Calculated properties

Formula & System & Functional & Remark & Initial-state N 1s binding-energy shift from the perfect crystal (mean over 3 atoms 2.5 Å from the defect's centre) [eV] \\
\hline
wurtzite GaN & vacancy–S defect pair (V$_{Ga}$–S$_{N}$), defect charge of -2 & DFT (r2SCAN) & such values missed their lab check & -2.23 \\